- Ga2LaMg2 in I4/mmm, #139: DFT (r2SCAN) electrons per atom (filled shells, La 5d) 2.2, band centre from the Fermi level (filled shells, La 5d) -1.81 eV, electrons per atom (filled shells, La 4f) 0.1, band centre from the Fermi level (filled shells, La 4f) -1.26 eV, electrons per atom (filled shells, Ga 4s) 1.3, band centre from the Fermi level (filled shells, Ga 4s) -6.41 eV
- ordered BaAg2Sn0.5Ge1.5 in P-4m2, #115: DFT (r2SCAN) electrons per atom (filled shells, Sn 5p) 3.0, band centre from the Fermi level (filled shells, Sn 5p) -2.55 eV, electrons per atom (filled shells, Ge 4s) 1.7, band centre from the Fermi level (filled shells, Ge 4s) -8.17 eV, electrons per atom (filled shells, Ge 4p) 3.4, band centre from the Fermi level (filled shells, Ge 4p) -2.22 eV
- Ca3In2Rh2 in Pbcm, #57: DFT (r2SCAN) electrons per atom (filled shells, Rh 4d) 8.8, band centre from the Fermi level (filled shells, Rh 4d) -1.84 eV, electrons per atom (filled shells, In 5s) 1.5, band centre from the Fermi level (filled shells, In 5s) -5.68 eV, electrons per atom (filled shells, In 5p) 2.6, band centre from the Fermi level (filled shells, In 5p) -1.98 eV
- Tl2Ca(SeO3)2 in C2/m: r2SCAN+rVV10 electrons per atom (filled shells, Tl 6s) 1.8, band centre from the valence band top (filled shells, Tl 6s) -3.08 eV, electrons per atom (filled shells, Tl 6p) 0.7, band centre from the valence band top (filled shells, Tl 6p) -2.85 eV, electrons per atom (filled shells, Se 4p) 2.1, band centre from the valence band top (filled shells, Se 4p) -5.01 eV